Calculated properties

Ta₃W₂Ti (P3m1)
functional: r²SCAN
density of electronic states g(E) within roughly 0.2 eV on either side of the Fermi level: 1.051 states/eV per atom
ħω_p (directional average): 5.232 eV
ab-plane unscreened plasma frequency: 5.310 eV
Drude plasma energy ħω_p along the c axis: 5.075 eV
⟨ρλ⟩ (orientational average): 8.081 10⁻¹⁶ Ω m²
product of resistivity and electron mean free path in the ab plane: 7.804 10⁻¹⁶ Ω m²

Hf6NiSb2 (P-62m), on the lattice of Hf6NiGa2
functional: HSE
density of electronic states g(E) within roughly 0.2 eV on either side of the Fermi level: 0.391 states/eV per atom

BaCaPdGa (R3m)
functional: WC
density of electronic states g(E) within roughly 0.2 eV on either side of the Fermi level: 0.958 states/eV per atom

Cu₂Si (R3̄m)
functional: GGA-PBEsol
density of electronic states g(E) within roughly 0.2 eV on either side of the Fermi level: 0.260 states/eV per atom
shear modulus (VRH average): 29.32 GPa
Young's modulus E in the Hill approximation: 82.31 GPa
elastic stiffness coefficient c11: 209.1 GPa
elastic stiffness coefficient c12: 142.2 GPa
elastic stiffness coefficient c13: 82.64 GPa

ScZr2Al6 (P6/mmm), on the lattice of ScZr2Ga6
functional: optB88-vdW
density of electronic states g(E) within roughly 0.2 eV on either side of the Fermi level: 0.407 states/eV per atom

YPd₂Al₃ (P6/mmm)
functional: GGA-PBEsol
density of electronic states g(E) within roughly 0.2 eV on either side of the Fermi level: 0.422 states/eV per atom

ordered Cd₀.₅Zn₀.₅Ga₃ (P4/mmm)
functional: vdW-DF3-opt1
density of electronic states g(E) within roughly 0.2 eV on either side of the Fermi level: 0.366 states/eV per atom

CaIrAl4Si2 (P4/mmm)
functional: HISS+SOC
density of electronic states g(E) within roughly 0.2 eV on either side of the Fermi level: 0.152 states/eV per atom